First-principles data

Ba3Ho2Cu2PtO10 (C2/m), at 300 K
functional: r²SCAN
median mean free path Λ of thermal energy carriers: 39 nm
median v$_{g}$ of heat-carrying phonons: 2.4 km/s
median lifetime of the phonons responsible for heat conduction: 13 ps

Ag2MnP2S6 (C2/c), at 300 K
functional: r²SCAN+rVV10
median mean free path Λ of thermal energy carriers: 23 nm
median v$_{g}$ of heat-carrying phonons: 2.0 km/s
median lifetime of the phonons responsible for heat conduction: 11 ps

Mg2Zn3SeS4 (I-4m2), at 300 K
functional: r²SCAN
median mean free path Λ of thermal energy carriers: 110 nm
median v$_{g}$ of heat-carrying phonons: 2.5 km/s
median lifetime of the phonons responsible for heat conduction: 45 ps

LiMnFeO$_{4}$ (#74), at a temperature of 600 K
functional: r²SCAN+U
median mean free path Λ of thermal energy carriers: 39 nm
median v$_{g}$ of heat-carrying phonons: 3.9 km/s
median lifetime of the phonons responsible for heat conduction: 8.9 ps